[HSEsol] (010)-oriented WMo2Ge6 surface [Immm, #71], 4.1-Å-thick slab: DOS within ~0.2 eV of E_F = 0.816 states/eV per atom
[DFT-LDA] (11-20)-oriented Mg4Ag3Sn surface [R-3m, #166], 9.5-Å-thick slab (remark: doubtful): DOS within ~0.2 eV of E_F = 0.359 states/eV per atom
[HSE06 hybrid DFT] Ir2Rh [Immm]: DOS within ~0.2 eV of E_F = 0.725 states/eV per atom, average electron speed at the Fermi level = 6.782 10⁵ m/s
[mBEEF] (10-10)-oriented Nb2CuAl3 surface [P6_3/mmc, #194], 13.3-Å-thick slab: DOS within ~0.2 eV of E_F = 0.453 states/eV per atom
[DFT (PBEsol)] AuIn2Sn2Sb [R-3m], (11-20) surface, 10.7 Å film (remark: doubtful): DOS within ~0.2 eV of E_F = 0.534 states/eV per atom
[HSE06 hybrid DFT] Y5RhPd4 [P4/mmm], (110) surface, 4.9 Å film (remark: doubtful): DOS within ~0.2 eV of E_F = 0.563 states/eV per atom
[DFT (PBEsol)] (001)-oriented Pt2Pd5 surface [C2/m, #12], 6.1-Å-thick slab: DOS within ~0.2 eV of E_F = 1.803 states/eV per atom
[HSE06 hybrid DFT] HfTi2Sb, (001) film, about 8 Å thick (on the ordered crystal's own axes), with Nb for the outermost Ti: DOS within ~0.2 eV of E_F = 0.700 states/eV per atom
[HSE03+SOC] (010)-oriented SrPtZn surface [Pnma, #62], 8.9-Å-thick slab (remark: doubtful): DOS within ~0.2 eV of E_F = 0.373 states/eV per atom
[rev-vdW-DF2] Ti2C [P-3m1], (10-10) surface, 10.5 Å film: DOS within ~0.2 eV of E_F = 1.091 states/eV per atom
[DFT-LDA] Ti6In2N [P-3m1]: DOS within ~0.2 eV of E_F = 1.252 states/eV per atom
[r2SCAN meta-GGA] (110)-oriented Y2AgSe surface [Cmcm, #63], 11.7-Å-thick slab: DOS within ~0.2 eV of E_F = 0.671 states/eV per atom
[SCAN+rVV10] (001)-oriented WSTe surface [F-43m, #216], 15.2-Å-thick slab: DOS within ~0.2 eV of E_F = 0.653 states/eV per atom
[DFT-LDA] (110)-oriented Ag2Cu3Al surface [P2/m, #10], 9.4-Å-thick slab: DOS within ~0.2 eV of E_F = 0.341 states/eV per atom
[HISS+SOC] SrAl, thin (10-10)-oriented layer, ca. 12 Å thick, outermost aluminum exchanged for zinc: DOS within ~0.2 eV of E_F = 0.664 states/eV per atom
[DFT-LDA] Pd4Au5 [Immm], (001) surface, 11.9 Å film: DOS within ~0.2 eV of E_F = 0.713 states/eV per atom